ordered Sn0.5Ge0.25Si0.25O2 (P-1, #2) was studied in DFT-PBEsol, where its mean bond length at the Sn site for 6-fold coordination equals 2.050 Å.

ordered Sn0.25Si0.25Ge0.5SSe (Pm, #6) was studied in PBE+D3(BJ), where its mean bond length at the Sn site for 6-fold coordination equals 2.604 Å and its mean bond length at the Si site for 6-fold coordination equals 2.425 Å.